DFT results

ordered Mg0.25Cd0.75O (Cmmm, no. 65) by DFT-r2SCAN -> √⟨u_a²⟩ of O at 298 K 0.085 Å, root-mean-square displacement of oxygen atoms along b at 298 K 0.086 Å, r.m.s. amplitude of thermal vibration of O along the c-axis at T = 298 K 0.086 Å
BiS3Sb (Pnma, no. 62) by r²SCAN+rVV10 -> √⟨u_a²⟩ of Bi at 298 K 0.127 Å, root-mean-square displacement of bismuth atoms along b at 298 K 0.109 Å, r.m.s. amplitude of thermal vibration of Bi along the c-axis at T = 298 K 0.158 Å, √⟨u_a²⟩ of Sb at 298 K 0.138 Å, root-mean-square displacement of antimony atoms along b at 298 K 0.121 Å, r.m.s. amplitude of thermal vibration of Sb along the c-axis at T = 298 K 0.138 Å
In2Li2S6Si (Cc, no. 9) by DFT-r2SCAN -> √⟨u_a²⟩ of Li at 298 K 0.169 Å, root-mean-square displacement of lithium atoms along b at 298 K 0.177 Å, r.m.s. amplitude of thermal vibration of Li along the c-axis at T = 298 K 0.168 Å, √⟨u_a²⟩ of In at 298 K 0.110 Å, root-mean-square displacement of indium atoms along b at 298 K 0.130 Å, r.m.s. amplitude of thermal vibration of In along the c-axis at T = 298 K 0.106 Å
strontium lanthanum aluminum oxide (SrLaAl3O7) (Cmm2, no. 35) by DFT-r2SCAN -> √⟨u_a²⟩ of Al at 298 K 0.068 Å, root-mean-square displacement of aluminum atoms along b at 298 K 0.067 Å, r.m.s. amplitude of thermal vibration of Al along the c-axis at T = 298 K 0.068 Å, √⟨u_a²⟩ of O at 298 K 0.093 Å, root-mean-square displacement of oxygen atoms along b at 298 K 0.091 Å, r.m.s. amplitude of thermal vibration of O along the c-axis at T = 298 K 0.081 Å
strontium zinc phosphide (Sr2ZnP2) (Cmc21, no. 36) by r²SCAN+rVV10 -> √⟨u_a²⟩ of Sr at 298 K 0.093 Å, root-mean-square displacement of strontium atoms along b at 298 K 0.101 Å, r.m.s. amplitude of thermal vibration of Sr along the c-axis at T = 298 K 0.102 Å, √⟨u_a²⟩ of Zn at 298 K 0.089 Å, root-mean-square displacement of zinc atoms along b at 298 K 0.130 Å, r.m.s. amplitude of thermal vibration of Zn along the c-axis at T = 298 K 0.132 Å
MoO2Rb2S2 (C2/c, no. 15) by r²SCAN+rVV10 -> √⟨u_a²⟩ of Rb at 298 K 0.163 Å, root-mean-square displacement of rubidium atoms along b at 298 K 0.151 Å, r.m.s. amplitude of thermal vibration of Rb along the c-axis at T = 298 K 0.160 Å, √⟨u_a²⟩ of Mo at 298 K 0.142 Å, root-mean-square displacement of molybdenum atoms along b at 298 K 0.119 Å, r.m.s. amplitude of thermal vibration of Mo along the c-axis at T = 298 K 0.134 Å
copper magnesium oxide (CuMg5O6) (C2/m, no. 12) by DFT-r2SCAN -> √⟨u_a²⟩ of Cu at 298 K 0.068 Å, root-mean-square displacement of copper atoms along b at 298 K 0.060 Å, r.m.s. amplitude of thermal vibration of Cu along the c-axis at T = 298 K 0.068 Å, √⟨u_a²⟩ of Mg at 298 K 0.068 Å, root-mean-square displacement of magnesium atoms along b at 298 K 0.063 Å, r.m.s. amplitude of thermal vibration of Mg along the c-axis at T = 298 K 0.068 Å
barium strontium gold nitride (BaSrAuN) (Cmcm, no. 63) by r²SCAN+rVV10 -> √⟨u_a²⟩ of Au at 298 K 0.179 Å, root-mean-square displacement of gold atoms along b at 298 K 0.127 Å, r.m.s. amplitude of thermal vibration of Au along the c-axis at T = 298 K 0.144 Å, √⟨u_a²⟩ of N at 298 K 0.107 Å, root-mean-square displacement of nitrogen atoms along b at 298 K 0.120 Å, r.m.s. amplitude of thermal vibration of N along the c-axis at T = 298 K 0.108 Å
CsMnCl3·2H2O (Pcca) by r²SCAN+U -> √⟨u_a²⟩ of O at 298 K 0.154 Å, root-mean-square displacement of oxygen atoms along b at 298 K 0.187 Å, r.m.s. amplitude of thermal vibration of O along the c-axis at T = 298 K 0.167 Å, √⟨u_a²⟩ of H at 298 K 0.189 Å, root-mean-square displacement of hydrogen atoms along b at 298 K 0.241 Å, r.m.s. amplitude of thermal vibration of H along the c-axis at T = 298 K 0.208 Å
F12ORb2Zr3 (R-3m, no. 166) by DFT-r2SCAN -> r.m.s. amplitude of thermal vibration of F along the c-axis at T = 298 K 0.110 Å, square root of the mean-square displacement (MSD) of F along an axis normal to c at 298 K 0.106 Å
Ba3MgO9Sb2 (P-3m1, no. 164) by DFT-r2SCAN -> r.m.s. amplitude of thermal vibration of O along the c-axis at T = 298 K 0.084 Å, square root of the mean-square displacement (MSD) of O along an axis normal to c at 298 K 0.083 Å
calcium tin nitride (Ca9Sn3N2) (P-3m1, no. 164) by DFT-r2SCAN -> r.m.s. amplitude of thermal vibration of Ca along the c-axis at T = 298 K 0.109 Å, square root of the mean-square displacement (MSD) of Ca along an axis normal to c at 298 K 0.108 Å, r.m.s. amplitude of thermal vibration of Sn along the c-axis at T = 298 K 0.101 Å, square root of the mean-square displacement (MSD) of Sn along an axis normal to c at 298 K 0.101 Å, r.m.s. amplitude of thermal vibration of N along the c-axis at T = 298 K 0.086 Å, square root of the mean-square displacement (MSD) of N along an axis normal to c at 298 K 0.087 Å
molybdenum difluoride dioxide (Cmcm, no. 63) by r²SCAN+rVV10 -> √⟨u_a²⟩ of F at 298 K 0.124 Å, root-mean-square displacement of fluorine atoms along b at 298 K 0.125 Å, r.m.s. amplitude of thermal vibration of F along the c-axis at T = 298 K 0.100 Å
BaCuTiS3 (Cmcm) by DFT-r2SCAN -> √⟨u_a²⟩ of Ba at 298 K 0.082 Å, root-mean-square displacement of barium atoms along b at 298 K 0.095 Å, r.m.s. amplitude of thermal vibration of Ba along the c-axis at T = 298 K 0.113 Å, √⟨u_a²⟩ of Cu at 298 K 0.106 Å, root-mean-square displacement of copper atoms along b at 298 K 0.100 Å, r.m.s. amplitude of thermal vibration of Cu along the c-axis at T = 298 K 0.098 Å
C2H2O4Pb (P212121) by r²SCAN+rVV10 -> √⟨u_a²⟩ of C at 298 K 0.127 Å, root-mean-square displacement of carbon atoms along b at 298 K 0.133 Å, r.m.s. amplitude of thermal vibration of C along the c-axis at T = 298 K 0.133 Å, √⟨u_a²⟩ of O at 298 K 0.142 Å, root-mean-square displacement of oxygen atoms along b at 298 K 0.143 Å, r.m.s. amplitude of thermal vibration of O along the c-axis at T = 298 K 0.161 Å
alpha-hafnium oxide phosphate by DFT-r2SCAN -> √⟨u_a²⟩ of O at 298 K 0.093 Å, root-mean-square displacement of oxygen atoms along b at 298 K 0.095 Å, r.m.s. amplitude of thermal vibration of O along the c-axis at T = 298 K 0.088 Å